First-principles data

compound & symmetry & system & functional & remark & result \\
\hline
Y3GaSe2 & Immm & - & SCAN & - & density of states within about 0.2 eV of the Fermi level 0.206 states/eV per atom \\
AlNZr3 & No. 63 & uniaxial strain ∥ [001]: -1.5% & PBEsol & - & density of states within about 0.2 eV of the Fermi level 0.631 states/eV per atom; energy relative to the unstrained cell 2.607 meV/atom; uniaxial stress, positive in tension -3.285 GPa \\
Hf2Pt3 & No. 63 & lattice fixed to that of Ti2Pt3 & PBEsol & - & density of states within about 0.2 eV of the Fermi level 0.449 states/eV per atom \\
AlCu2Sr2 & No. 166 & (0001) in-plane biaxial strain of -1.2% & OFR2 & - & density of states within about 0.2 eV of the Fermi level 0.689 states/eV per atom \\
NbWCu2Rh2 & Imm2 & - & PBEsol & - & density of states within about 0.2 eV of the Fermi level 0.998 states/eV per atom \\
GeLaRu2Si & No. 107 & (001) in-plane biaxial strain of +2.25% & r2SCAN & - & density of states within about 0.2 eV of the Fermi level 0.419 states/eV per atom; energy relative to the unstrained cell 16.52 meV/atom; mean in-plane stress, positive in tension 6.406 GPa \\
AuZn5 & No. 189 & - & MS1 & - & density of states within about 0.2 eV of the Fermi level 0.159 states/eV per atom \\
CaCu4Mg4Sr & No. 2 & - & r2SCAN & - & density of states within about 0.2 eV of the Fermi level 0.445 states/eV per atom \\
Lu3Si7 & No. 65 & - & PBEsol & - & density of states within about 0.2 eV of the Fermi level 0.236 states/eV per atom; shear modulus (Hill average) 66.02 GPa; Young's modulus (Hill average) 160.9 GPa; Poisson's ratio (Hill average) 0.218; longitudinal speed of sound in a polycrystal 5.095 km/s; transverse speed of sound in a polycrystal 3.058 km/s \\
Pu2O2Te & P-3m1 & - & LDA & doubtful & density of states within about 0.2 eV of the Fermi level 1.923 states/eV per atom; spin polarisation near the Fermi level 98.61 % \\
AsCu3Se4 & No. 121 & +3.6% [100]/[001] shear strain & r2SCAN & - & density of states within about 0.2 eV of the Fermi level 0.265 states/eV per atom; energy relative to the unstrained cell 3.079 meV/atom; shear stress 1.275 GPa \\
OPt & No. 186 & - & PBEsol & - & density of states within about 0.2 eV of the Fermi level 0.656 states/eV per atom; mean Fermi velocity 4.106 10⁵ m/s; energy relative to the P42/m structure 369.8 meV/atom \\
La5Ag4Cd & P4/mmm & +2% biaxial strain in the (001) plane & vdW-DF-cx & - & density of states within about 0.2 eV of the Fermi level 1.147 states/eV per atom \\
Sc4AsTeSeS & P2/m & on the lattice of Sc4SbTeSeS & PBEsol & - & density of states within about 0.2 eV of the Fermi level 0.507 states/eV per atom \\
BaGe2PdSi & No. 107 & (001) in-plane biaxial strain of +1.5% & PBEsol & - & density of states within about 0.2 eV of the Fermi level 0.383 states/eV per atom; energy relative to the unstrained cell 3.936 meV/atom; mean in-plane stress, positive in tension 2.076 GPa \\
La2NiAl4Ge2 & I4/mmm & +2.4% biaxial strain in the (100) plane & HSE06 & - & density of states within about 0.2 eV of the Fermi level 0.355 states/eV per atom \\